DFT results

crystal & symmetry & case & method & remark & result \\
\hline
cubic La2O3 & Ia-3 & S on O's site & r2SCAN with HSE06 band edges & r2SCAN misplaces the host's 4f levels; the host's gap may be too narrow & charge-state transition level (+2/0) referenced to the VBM 1.70 eV; charge-state transition level (+2/0) under the CBM 3.22 eV \\
reaction AlH$_3$(N(CH$_3$)$_3$)* → AlH$_3$* + N(CH$_3$)$_3$* on Ir(111) carrying 6.8 preadsorbed Cl per nm² & - & 1.03 nm² surface supercell & optB88-vdW//rev-vdW-DF2 & the same calculation in rev-vdW-DF2 missed its lab check on clean surfaces' barriers; only an estimate, as no saddle converged; the clean surface's value is doubtful & E$_{TS}$(covered) − E$_{TS}$(clean), both relative to the gas phase -0.20 eV \\
bare, unpassivated (10$\bar{1}$0) AlN & - & surface Al atom (bonded to 3 N, and to O of the adsorbate; level with the adsorbate-free surface's top heavy atom; one of 2 alike) beside reacted hexafluoroacetylacetone (enol) (split into C5H2F5O2 (on Al and N) and F (on Al)), at a coverage of 1.08/nm² & r2SCAN on r2SCAN+rVV10 geometries & other products may be lower & initial-state Bader charge of Al (no core hole) 2.42 e; Al Bader charge (core-hole state, incl. hole charge) 2.72 e \\
otherwise clean Ge(001)-2×1 & - & reaction F* + H* → HF(g) (recombinative desorption) at neighbouring atoms of two dimers in one row (Ge-F and Sn-H), 2.56 nm² cell & HSE06-D3(BJ)//r2SCAN+rVV10 & r2SCAN+rVV10 missed its lab check on barriers & activation barrier 1.44 eV; ΔE‡_rev (adsorbed products) 0.83 eV \\